We ran PBEsol on HSE06 geometries on the N-N pair (N$_{\mathrm{O}}$–N$_{\mathrm{O}}$) in ZrHfO$_{4}$ (No. 7) (polar orthorhombic phase, Hf and Zr in alternate (001) planes, charge -1, spin 1/2, on the O site with 2 Hf and 1 Zr at a mean 2.11 Å and the O site with 2 Hf and 2 Zr at a mean 2.19 Å, about C1 symmetry, nucleus: Zr with 5 O at 2.06 to 2.29 Å and 2 N at 2.09 to 2.21 Å, 2.21 Å from the atom with the most spin) (remark: this charge is never the stable one; the isotropic part is numerically unsure by about 3 MHz; the isotropic part lacks core polarization) and found that its isotropic hyperfine parameter a for zirconium-91 is 12.3 MHz.
When an isolated Fe adatom at the B-type step (triangular microfacet) on Hf(0001) is calculated with transition-state theory on PBEsol (remark: the same calculation in r2SCAN+rVV10 missed its lab check on barriers; the adatom is metastable, as it's lower once it enters or rearranges the surface; functionals disagree on its spin; only a scale, as the barrier is under 3 kT), the hopping rate per path along the step edge, at its foot, at 100 °C is 1.7e+11 s⁻¹, the hopping rate per path along the step edge, at its foot, at 250 °C is 3.9e+11 s⁻¹ and the hopping rate per path along the step edge, at its foot, at 400 °C is 6.2e+11 s⁻¹.
When a surface Zr atom (bonded to 6 O, and to F of the adsorbate; 0.9 Å below the adsorbate-free surface's top heavy atom; one of 3 alike) beside reacted SF4 (split into F3S (on O and Zr) and F (on Zr)) on bare monoclinic ZrO2(-111) (coverage 0.75 per nm²) is calculated with r2SCAN ΔSCF on r2SCAN+rVV10 geometries (remark: its lab check passed, but had no case like this; its calibration, in a metal, may not carry over; other products may be lower; less sure for a transition metal in a compound), the BE(Zr 3d5/2) relative to E$_{vac}$ of the surface prior to adsorption (single-line experimental calibration) is 186.81 eV.
When S on O's site next to a vacancy of O in beta-Ga2O3 (C2/m) (on the O site with 3 Ga neighbours at a mean 1.91 Å and the O site with 3 Ga neighbours at a mean 1.91 Å, net spin 1 μB at charge +1 and 0 μB at charge 0, in a metastable form at charge 0) is calculated with HISS (remark: one charge is never the lowest (negative U); one vibration describes it poorly; such values missed their lab check), the dimensionless Huang–Rhys coupling constant S for the defect relaxing in charge state +1 from its charge 0 geometry is 67, the effective mode energy in charge state +1, one-dimensional +1/0 configuration coordinate is 27 meV, the dimensionless Huang–Rhys coupling constant S for the defect relaxing in charge state 0 from its charge +1 geometry is 53 and the effective mode energy in charge state 0, one-dimensional +1/0 configuration coordinate is 24 meV.
When the ligand transfer F* + Si(CH3)3(NMe2) → NMe2* + SiF(CH3)3, which hands NMe2 to a top Hf atom (originally bonded to 6 F) on a-HfF$_{4}$ (cell area 1.39 nm²) is calculated with r2SCAN+rVV10 (remark: one site of one small amorphous model), the interatomic N-Hf distance in the activated complex (bond made by the reaction) is 2.13 Å, the interatomic Si-F distance in the activated complex (bond made by the reaction) is 1.87 Å, the r(Si-N) at the TS, bond broken is 2.36 Å, the r(F-Hf) at the TS, bond broken is 2.09 Å and the lower bound on ν‡, the imaginary frequency at the saddle point is 164 1/cm.
When the Ti-Hf pair (Ti$_{\mathrm{Al}}$–Hf$_{\mathrm{Al}}$) in w-AlN (charge +1, spin 1/2, about Cs symmetry, nucleus: Al with 4 N at 1.88 to 1.93 Å, 2.99 Å from the atom with the most spin) is calculated with r2SCAN on HSE06 geometries, the quadrupole coupling constant C$_{Q}$(²⁷Al) is 4.13 MHz and the spin-up minus spin-down electron count in the atom's Voronoi cell is 0.009 electrons.
We ran DD-PBE0 on HSE06 geometries on Mn substituting for Si (Mn$_{\mathrm{Si}}$) in 3C-SiC (No. 216) (3C polytype, charge 0, spin 3/2, about Cs symmetry, nucleus: Mn with 4 C at 1.97 to 1.99 Å, part of the defect and with the most spin) (remark: not checked against measurements) and found that its ⁵⁵Mn quadrupole coupling constant C$_{Q}$ is -87.3 MHz.
We ran HSE06 on C interstitial near the SiO$_{2}$/Si$_{3}$N$_{4}$ interface (1.3 Å into the amorphous SiO2 from interface 2, bonded to 1 N + 1 O + 1 Si at charge +2, bonded to 1 O + 2 Si at charge -2) (remark: one site in one model; shallow levels aren't counted; the defect moves or rebonds away from this site) and found that its most stable defect charge state with the Fermi energy at the amorphous Si$_{3}$N$_{4}$ valence-band edge is 0.00 e and its stable defect charge for the Fermi level at the bottom of the conduction band of amorphous Si$_{3}$N$_{4}$ is -2 e.
When the reaction AsH2C(CH3)3(g) + CH3* → AsHC(CH3)3* + CH4(g) (exchange with a surface group; the molecule's H atom bonds to the surface group's C atom, and the rest of the molecule stays on the surface) at a surface Al atom on otherwise clean AlAs(110) surface (next to an H-covered As atom, in-plane cell area 1.36 nm²) is calculated with RPBE//r2SCAN+rVV10 (remark: not checked against measurements), the binding energy before reaction (negative if bound) is -0.28 eV, the overall reaction energy, from separated reactants to separated products is -0.36 eV, the energy of the separated products relative to the separated reactants, at the best site found is -0.35 eV, the energy of reaction from isolated reactants to adsorbed products, before any product desorbs is -0.12 eV and the desorption energy of the volatile product is -0.25 eV.
We ran r2SCAN+rVV10 on the etch step PF3(g) → F (on 1 In) + PF2 (on 1 As) (PF3 breaking its P-F bond) on clean (110) facet of InAs (in-plane cell area of 1.57 nm²) (remark: the saddle may be that of another motion; so low a frequency is only rough) and found that its ν$_{imag}$(TS) (lower bound) is 37 1/cm.
When thermal (plasma-free) ALD of Mo on Mo(111), MoO$_{2}$Cl$_{2}$ + H$_{2}$ chemistry (doses: 10 Pa for 2 s then 100 Pa for 10 s, with 5 s purges) is calculated with a mean-field microkinetic model on r2SCAN+rVV10//rev-vdW-DF2 (worse than guessing on published processes) (remark: this model missed its lab check; a real surface may go on oxidising), the ALD window lower temperature limit, 50–400 °C scan is 375 °C and the maximum deposition temperature within the ALD window, scanned from 50 to 400 °C is 400 °C.
We ran r2SCAN ΔSCF on r2SCAN+rVV10 geometries on a Cl atom (bonded to Ta, and to Ni of the surface; Cl-Ta 2.44 Å, Cl-surface Ni 2.31 Å) of intact adsorbed TaCl5 on bare, unpassivated NiSi(010) (space group No. 62, Pnma setting, b shortest) (at a coverage of 0.89/nm²) (remark: not checked against measurements; the thin slab distorts; the surface is metastable, as it has a lower form; at best metastable, as a reacted form is lower) and found that its ΔE$_{B}$(Cl 2p3/2) + Φ(adsorbate-free surface), relative to the average over 5 Cl bonded to Ta in gaseous TaCl$_{5}$ is -2.46 eV, its initial-state part of the Cl 2p3/2 shift (relative to Cl bonded to Ta in gaseous TaCl5, a mean over 5 such atoms, after adding the adsorbate-free surface's work function) is -0.22 eV and its final-state (screening) part of the Cl 2p3/2 shift (relative to Cl bonded to Ta in gaseous TaCl5, a mean over 5 such atoms, after adding the adsorbate-free surface's work function) is -2.24 eV.
When the band of the bend of OH bonded to three La (the 3rd highest in wavenumber of 4 such; 3 modes per cell) at the reacting site after the step O-H* + O-HfCl3* → (O)2HfCl2* + HCl (earlier: HfCl4 binds at O-H and loses Cl as HCl) on hydroxylated hexagonal La2O3(0001), with 10.0 OH per nm² (1.2 nm² cell) is calculated with r2SCAN+rVV10 (remark: such values missed their lab check in r2SCAN+rVV10; one of several forms of this termination; the product may have lower forms; less sure, as it couples to atoms that were held), the intensity-weighted average harmonic wavenumber is 509 1/cm and the ν̃_harm with H replaced by ²H is 377 1/cm.
We ran HISS on the H-Si pair (H$_{\mathrm{i}}$–Si$_{\mathrm{Al}}$) in α-Al$_{2}$O$_{3}$ (μ$_{tot}$(q = -1) = 1 μB, μ$_{tot}$(q = -2) = 0 μB, q = -2 in a metastable atomic configuration) (remark: such values missed their lab check) and found that its spectral width of the emission at T = 0 K (h⁺ capture, initial q = -2) is 0.85 eV.
We ran PBEsol on the band of the Si-O stretch of OH bonded to Si (mixed with the symmetric N-C stretch of CH3 bonded to N; one mode per cell) at the reacting site after the step O-H* + HfCp(NMe2)3 → O-Hf(NMe2)3* + CpH on (101)-oriented alpha-cristobalite SiO$_{2}$ with 4.9 Q3 Si-OH surface sites per nm² (simulation cell of 1.6 nm²) (remark: not checked against measurements; the product may have lower forms) and found that its absolute IR intensity A per cell (E-field perpendicular to the surface) is 26 km/mol.
When a Ga atom (bonded to 4 O; 2.27 Å from the defect) at interstitial H (charge -1; as H on metal; nearest metals Ga at 1.5 Å, Ga at 2.3 Å, Ga at 2.9 Å, Ga at 3.3 Å and In at 3.4 Å) in amorphous In-Ga-O with In:Ga = 1:5 is calculated with HSE06 on r2SCAN geometries (remark: such values missed their lab check; a learned potential made the glass; usually not the lowest form at this charge), the ⁷¹Ga quadrupolar coupling constant C_Q is -20.4 MHz.
We ran rev-vdW-DF2 on an ordered monolayer of the amine C4H11N (R-NH2 → RNH2*, R = butyl) on bare Ni(111) surface (surface density 4.81 molecules per nm², 1 in each cell) (remark: not checked against measurements) and found that its reaction energy per molecule relative to the uncoated surface and gas-phase molecules (negative = favorable) is -1.10 eV, its energy change per unit area on reaction of the gas with the uncoated surface (negative if energy is released) is -5.3 eV/nm² and its work function of the bare surface is 5.37 eV.
We ran PBE0-D3(BJ) on r2SCAN+rVV10 geometries on one He atom in GeSe (amorphous) (remark: not checked against measurements; a learned potential made the glass) and found that its binding energy at the deepest site in the host (free gas as zero, negative if bound, median across 5 cells) is 0.05 eV.
When the reaction Al(C2H5)(MeCp)* → Al(MeCp)* + C2H5* on Al-terminated D023-ZrAl3(110) is calculated with r2SCAN+rVV10//rev-vdW-DF2 (remark: this method puts whole depositions too far uphill), the surface reaction energy ΔE, each adsorbate in its own cell is -0.15 eV.
When atomic F coadsorbed with 3.9 preadsorbed N atoms per nm² on Ir(111) (A = 1.03 nm²) is calculated with RPBE//rev-vdW-DF2 (remark: the same calculation in rev-vdW-DF2 missed its lab check on clean surfaces), the adsorption energy (negative values indicate binding) is -3.11 eV and the change in adsorption energy relative to the clean surface (positive = weaker binding) is 0.07 eV.
We ran r2SCAN+rVV10 on rescaled r2SCAN geometries on interstitial Ar (Ar$_{\mathrm{i}}$) in W (No. 229) (lowest-energy site, Ar coordinated by 4 W, relative to Ar gas) (remark: not checked against measurements; the small cell strains the interstitial, raising its energy) and found that its dissolution energy neglecting zero-point vibrations is 15.33 eV and its solution energy including r2SCAN zero-point energy is 15.41 eV.
We ran r2SCAN+rVV10//rev-vdW-DF2 on CH$_{2}$CHCH* → C$_{2}$H$_{2}$* + CH$_{2}$* on Co/Si-terminated CoSi$_{2}$(110) (remark: not checked against measurements) and found that its surface reaction energy ΔE, each adsorbate in its own cell is -0.13 eV.
We ran HSE06-D3(BJ)//r2SCAN+rVV10 on the reaction O-H* + BCl3 → O-BCl2* + HCl (first ligand exchange) on hydroxylated monoclinic HfO2(-111), with 2.3 terminal OH and 2.3 bridging OH per nm² (1.31 nm² cell) (remark: r2SCAN+rVV10 missed its lab check on barriers; a higher saddle may lie on the way; other bonds change too; the path ends above the lowest product, and the step's own rise may be far lower; the saddle may be that of another motion) and found that its overall barrier height including desorption, max(E$_{j}$ − E$_{i}$) over all states i and later states j is 1.26 eV.
When a surface Ga atom (bonded to 3 As, and to N of the adsorbate; 0.6 Å below the adsorbate-free surface's top heavy atom) beside intact adsorbed N2H4 on bare In0.5Ga0.5As(110) (coverage 0.69 per nm²) is calculated with HSE06 ΔSCF on r2SCAN+rVV10 geometries (remark: its lab check passed, but had no case like this; the alloy is an ordered stand-in; its calibration, in a metal, may not carry over), the BE(Ga 2p3/2) relative to E$_{vac}$ of the surface prior to adsorption (single-line experimental calibration) is 1121.79 eV.
We ran B3LYP-D4/C-PCM on the second transition state for cleavage of the Si–O bond in the SiGe cluster model SiH(GeH$_{3}$)$_{2}$-OH by HF$_{2}$⁻ in water (3 further explicit waters, etchant at 1 mol/L, associative path; at this point: Si-O breaks and 2 H transfers) and found that its Si-O bond distance (bond to the leaving group) is 1.967 Å and its modulus of the imaginary frequency ω$_{i}$ is 602 1/cm.
We ran HSE06 on an O vacancy whose neighbors include 2 N in place of 2 O, near the interface of a-ZrO$_{2}$ on a-Al$_{2}$O$_{3}$ (distance from interface 1 into the amorphous Al$_{2}$O$_{3}$: 0.1 Å) (remark: one site in one model; a metastable level; the glass itself may hold the carrier; the defect moves or rebonds away from this site; includes a wider rearrangement of the stack; this method missed its lab check) and found that its trap energy E$_{T}$ − E$_{V}$ for the 0/-1 transition, with respect to the a-ZrO$_{2}$ valence band is 4.54 eV.
We ran r2SCAN+rVV10 on the etch step (*C)2(*CH)CH + HF(g) + HF(g) → (*C)2(*CH)CF + HF(g) + H2(g) (HF replacing H, with a second HF as the proton's relay) on (2×1)-reconstructed diamond(100), dimer atoms each terminated by one H (in-plane cell area of 1.01 nm²) (remark: the saddle may be that of another motion) and found that its ΔZPE‡ (relative to the adsorbed state) is -0.28 eV and its zero-point energy correction to the TS energy with respect to the isolated reactants is -0.17 eV.
We ran transition-state theory on RPBE with r2SCAN+rVV10's prefactor on a single Sb adatom at a close-packed step of Ag(100) (remark: the same calculation in r2SCAN+rVV10 missed its lab check on barriers; the prefactor is assumed, and may be tenfold off) and found that its exchange rate per path for step descent at 25 °C is 16000 s⁻¹, its exchange rate per path for step descent at 100 °C is 700000 s⁻¹, its exchange rate per path for step descent at 250 °C is 5.2e+07 s⁻¹ and its exchange rate per path for step descent at 400 °C is 5.6e+08 s⁻¹.
When one impact of a neutral 25 eV Ar atom on β-Si$_{3}$N$_{4}$(0001) with 6.0 NH$_{2}$ and 6.0 NH groups per nm², Cl-substituted at 6.0 NH$_{2}$ sites per nm² (normal incidence aimed 0.08 Å from H and 0.49 Å from N, these being 0.7 Å above and 0.1 Å below the top respectively, slab at 0 K, at F$_{max}$ on the projectile) is calculated with r2SCAN (remark: not checked against measurements; one trajectory, not a mean), the E$_{pot}$ − E$_{pot}$(slab at rest, projectile at ∞) is 11.78 eV.
When L1₂ Al$_{3}$Sc Σ11 (113)[1$\bar{1}$0] symmetric tilt grain boundary with Co replacing Sc (1.81 at/nm² of solute) is calculated with r2SCAN + Landauer transport (remark: this method missed its lab check on pure metals' clean boundaries; the functionals differ widely on the added resistance; what a magnetic solute adds depends strongly on the functional; the functionals differ on the solute's moment; may not be converged), the specific resistance of the spin-up channel is 3.18 fΩ m² and the RA of the spin-down channel alone is 3.51 fΩ m².
We ran LAK on r2SCAN geometries on a Ga atom (bonded to 4 O; 2.49 Å from the defect) at an O vacancy holding one H (charge -1; as H on metal; the missing O was bonded to 2 In and 2 Zn; nearest metals Zn at 1.7 Å, In at 1.8 Å, Zn at 2.0 Å, In at 2.4 Å and In at 3.5 Å) in amorphous In-Ga-Zn oxide (In:Ga:Zn = 2:1:3) (remark: such values missed their lab check; a learned potential made the glass; it may ionize in a larger cell; metals trap two of the electrons, and in HSE06 such forms are almost never as stable as charge +1) and found that its ⁷¹Ga quadrupolar coupling constant C_Q is 20.2 MHz.
When the reaction Si2Cl6(g) → Si2Cl5* + Cl* (dissociative adsorption) at neighbouring atoms of two dimers in one row (bare Si and bare Si) on H-terminated Si(001)-(2×1) except at the reaction site (surface supercell of 2.36 nm²) is calculated with HSE06-D3(BJ)//r2SCAN+rVV10 (remark: r2SCAN+rVV10 missed its lab check on barriers), the E$_{a}$ from the adsorbed state is 0.21 eV, the relative energy of the transition state (zero = separated reactants) is -0.60 eV, the reverse activation barrier E$_{a}$(rev) is 2.50 eV and the overall kinetic barrier (largest cumulative energy climb between any state and a later one) is 0.21 eV.